Calculated properties

Calculations on rutile-phase TiO2 with 1 substitutional Zr on the Ti sublattice per 8-formula-unit supercell ((001) thin film, 0% in-plane biaxial strain, C2/m structure, parent rutile axes a ≤ b) with GGA-PBEsol (remark: not checked against measurements) yield an a-axis lattice constant of 4.634 Å, a length of lattice vector b of 4.634 Å, a lattice constant c of 2.981 Å, a V/Z of 32.01 Å³ and a max(abs(α − 90°), abs(β − 90°), abs(γ − 90°)) of 0.8 deg.
With r2SCAN on HSE06 geometries, we obtain for Mg_Sn in rutile tin dioxide in P4_2/mnm (charge 0, spin 1, about C2v symmetry, nucleus: O with 2 Sn at 2.15 to 2.18 Å and 1 Mg at 2.22 Å, with the most spin, mean of 2 alike) a ¹⁷O quadrupolar coupling constant CQ of -11.8 MHz and a local spin population from Voronoi analysis of 0.800 electrons.
With HSE06 on r2SCAN geometries, we obtain for a Zn atom (neighbours O at 1.99, 2.01, 2.10 and 2.11 Å; H at 1.82 Å; nearest metal Zn at 2.92 Å; 1.82 Å from the defect) at interstitial H (charge -1; as H on metal; nearest metals Zn at 1.8 Å, In at 1.9 Å, Zn at 2.8 Å, Ga at 3.0 Å and Zn at 3.2 Å) in a-InGaZnO (In:Ga:Zn = 1:2:1) (remark: such values missed their lab check; a learned potential made the glass; usually not the lowest form at this charge; includes a lasting rearrangement of the glass) a ⁶⁷Zn NMR quadrupolar coupling parameter C_Q of 13.0 MHz and an EFG asymmetry parameter η of 0.61.
With r2SCAN+rVV10, we obtain for the reaction O-H* + Si(OH)(OtBu)3 → O-Si(OtBu)3* + H2O (Si(OH)(OtBu)3 = tris(tert-butoxy)(hydroxy)silane) on methyl-terminated amorphous SiO2 with residual OH (2.8 Si-CH3 and 1.4 OH per nm²), a model of SiOCH (in-plane cell area 1.45 nm²) (remark: this method missed its lab check on barriers; one patch of a glass that a learned potential made; the slab may have a lower form) an activation energy from the adsorbed state of 1.66 eV and a ΔE‡ relative to the separated reactants of 0.58 eV.